First-principles data

formula & space group & case & functional & remark & ionisation energy [eV] & experimental value \\
\hline
tetragonal zinc gallium sulfide & I$\bar{4}$2m & (101) slab, 9.3 Å thick layer & DFT (r2SCAN) & - & 6.59 & - \\
tetragonal Li$_3$Cl$_2$I & I4/mmm & (100) slab, 5.8 Å thick layer & LAK & doubtful: the cell's symmetry or starting geometry may have kept it from a lower structure & 4.91 & - \\
orthorhombic Zn$_3$SO$_2$ & Cmc2$_1$ & (110) slab, 15.5 Å thick layer & DFT (PBE) & - & 6.34 & - \\
orthorhombic Si$_2$CGe & Pmc2$_1$ & (110) slab, 9.0 Å thick layer & DFT (PBE) & - & 4.94 & - \\
InGaSe2 & - & sheet & PBEsol+D3 & doubtful & 6.07 & - \\
rhombohedral WSTe & R3m & 2D form, 2-layer slab & hybrid DFT (HSE06) & doubtful & 6.04 & - \\
HfZr2TiSe8 & P2/m & sheet, 1 layer & r2SCAN+D3(BJ) & - & 5.78 & - \\
Mg$_2$Ge$_3$O$_8$ & - & (100) slab, slab thickness of about 10 Å, indexed in the ordered cell, Mg atoms nearest the surface replaced with Zn & LAK & - & 7.13 & - \\
orthorhombic Ga$_2$AlAs$_3$ & Imm2 & (010) slab, 18.3 Å thick layer & DFT (PBE) & - & 5.06 & - \\
orthorhombic Sr$_2$PdO$_3$ & Immm & (001) slab, 6.4 Å thick layer & DFT (r2SCAN) & - & 3.02 & - \\
tetragonal Cs$_3$BrI$_2$ & P4/mmm & (110) slab, 9.4 Å thick layer & DFT-LDA & - & 5.21 & - \\
monoclinic ordered Hf$_{0.5}$Ti$_{0.5}$O$_2$ & P2$_1$/m & (010) slab, 7.7 Å thick layer & PBEsol+U & - & 7.45 & - \\
orthorhombic barium carbonate & Pnma & (001) slab, 17.8 Å thick layer & DFT-LDA & - & 4.42 & - \\
InS & P63/mmc & sheet, 2 layers & optB86b-vdW & - & 6.27 & - \\
rhombohedral ordered In$_{0.5}$Ga$_{0.5}$S$_{0.5}$Se$_{0.5}$ & R3m & 2D form, 4-layer slab & HSE06@PBE & doubtful & 4.93 & - \\
3R-copper indium oxide & - & (11$\bar{2}$0) slab, 10.1 Å thick layer & DFT (r2SCAN) & - & 4.50 & - \\
orthorhombic PbSn$_3$O$_4$ & Amm2 & 2D form, layer number N = 1 & PBE+D3(BJ) & doubtful & 4.58 & - \\
NaAuO2 & C2/m & (100) surface, 6.0 Å film & DFT-LDA & - & 6.01 & - \\
InGa2PAs2 & P3m1 & (11-20) surface, 4.1 Å film & PBE0 & - & 6.09 & - \\
layered perovskite KLaTiO$_4$ & - & (100) slab, 9.5 Å thick layer & DFT (r2SCAN) & - & 4.68 & - \\
tetragonal platinous sulfide & P4$_2$/mmc & (101) slab, 9.2 Å thick layer & DFT (PBE) & - & 5.45 & - \\
trigonal GaAlNAs & P3m1 & (11$\bar{2}$0) slab, 3.5 Å thick layer & DFT-LDA & - & 5.44 & - \\
orthorhombic Cu$_2$WS$_2$Se$_2$ & Cmm2 & 2D form, 2-layer slab & PBE+D3(BJ) & doubtful & 5.55 & - \\
orthorhombic lanthanum orthotantalate & - & (010) slab, 7.5 Å thick layer & DFT (PBE) & - & 6.33 & - \\
tetragonal ordered GaP$_{0.4}$As$_{0.4}$Sb$_{0.2}$ & I$\bar{4}$m2 & (100) slab, 8.0 Å thick layer & DFT (PBEsol) & - & 4.64 & - \\
Tl$_4$HF$_3$ & - & 2D form & MS2 & doubtful & 4.54 & - \\
HfSeS & P3m1 & sheet, 4 layers & DFT (PBE) & doubtful & 5.61 & - \\
hexagonal mercury(II) sulfide & P6$_3$mc & (10$\bar{1}$0) slab, 3.6 Å thick layer & revTPSS & - & 5.11 & HgS (phase not stated): ionisation energy = 5.9 eV (photoelectric threshold) \\
ilmenite sodium metaantimonate & R$\bar{3}$ & (11$\bar{2}$0) slab, 5.3 Å thick layer & DFT (r2SCAN) & - & 7.05 & - \\
orthorhombic dicalcium stannate & Pbam & (010) slab, 4.8 Å thick layer & PBE+D3(BJ) & - & 4.85 & - \\
layered hexagonal aluminium nitride & P6$_3$/mmc & (10$\bar{1}$0) slab, 14.3 Å thick layer & MS2 & - & 4.66 & AlN (P63mc): ionisation energy = 9.5 eV (air-exposed epitaxial film, unchanged after sputter and anneal, synchrotron ARUPS) \\
tetragonal GaIn$_2$PAs$_2$ & I$\bar{4}$m2 & (100) slab, 6.3 Å thick layer & DFT (PBE) & - & 4.95 & - \\